Simulation summary

Task: estimate the MS2 result for HfVRe (Imma, No. 74).
Answer: average DOS within approximately ±0.4 eV of the Fermi level 0.571 states/eV per atom

Q: What does RPBE give for Hf3Ta3Ti2 (Pmmm, No. 47) (1 + 1 superlattice)?
A: The average DOS within approximately ±0.4 eV of the Fermi level is 1.686 states/eV per atom, the spin polarization ratio near the Fermi energy is 2.78 % and the largest local magnetic moment (spin contribution) is 0.551 μB.

Q: What does GGA-PBE give for Mg6O4SeS (P-3m1, No. 164) (2 + 2 superlattice)?
A: The average DOS within approximately ±0.4 eV of the Fermi level is 0.044 states/eV per atom.

Task: estimate the GGA-PBE result for NiAgCu2 (P4/mmm, No. 123) (remark: doubtful).
Answer: average DOS within approximately ±0.4 eV of the Fermi level 0.563 states/eV per atom